Computed values

crystal; system; functional; remark; result
regular In-O bonding site near the all-amorphous interface of HfO2 on In2O3; 1.1 Å into the amorphous In2O3 from interface 2, total charge 0, reaction: In-O + H2 → In-H + H-O; DFT-HSE06; "one path at one site in one model; an end point may not be fully relaxed; not checked against measurements"; "forward reaction barrier 0.23 eV; reverse activation energy 0.72 eV; EFS − EIS -0.49 eV"
dissociation of adsorbed CH3F into adsorbed CH3 and F on Rh(111); -; harmonic transition-state theory on RPBE//rev-vdW-DF2; "only an estimate, as no saddle converged; the reactant is unbound in this method, so this means little"; "decadic logarithm of the forward rate coefficient in s⁻¹ at 200 °C -1.7; decadic logarithm of the forward rate coefficient in s⁻¹ at 300 °C 0.5; decadic logarithm of the forward rate coefficient in s⁻¹ at 400 °C 2.1"